Cs2Rb2Na8AsP3 (space group Fmm2)
functional: WC
remark: doubtful: it includes the strain energy of another functional's geometry
enthalpy of mixing ΔH_mix from the Pmm2 end members CsRbNa₄As₂ and CsRbNa₄P₂: 0.190 meV atom⁻¹